Simulation summary

When a neutral Sb-site vacancy (VSb) (site 1 of 2) in trigonal GaAl5As4Sb2 in P3m1, No. 156 (48-site supercell) is calculated with HISS (remark: doubtful), the net spin magnetic moment per cell is 0.500 Bohr magnetons and the maximum site-projected spin moment is 0.071 Bohr magnetons.

We ran r²SCAN on Br substituting for S (next to 1 Pb, 3 Rb and 2 Th) in Rb2ThPbS4 in P2/m (6.25% Br) (remark: doubtful: the moment doesn't fit the electron count, so bands are partly filled on this k-mesh) and found that its net spin magnetic moment per cell is 0.833 Bohr magnetons and its maximum site-projected spin moment is 0.080 Bohr magnetons.